DFT results

BiSe₃Sn (R-3, rhombohedral), -1.6% biaxial strain in the (0001) plane; r2SCANh; theoretical lowest direct band-gap energy E_dir: 0.942 eV
As₂Ba₃P (P-62m, hexagonal); r2SCAN meta-GGA; theoretical lowest direct band-gap energy E_dir: 0.740 eV
Pb4Sn2S3Te3 (P3m1); HSE06 hybrid DFT; theoretical lowest direct band-gap energy E_dir: 0.620 eV
rhombohedral AlLaO₃ (R-3c, rhombohedral), +1% biaxial strain in the (10-10) plane; HSE06 hybrid DFT; theoretical lowest direct band-gap energy E_dir: 5.355 eV; strain-induced change in total energy: 1.566 meV/atom; mean in-plane stress σ∥ (positive = tensile): 3.147 GPa [experiment: unstrained AlLaO3 (perovskite, R-3c): band gap = 5.6 eV]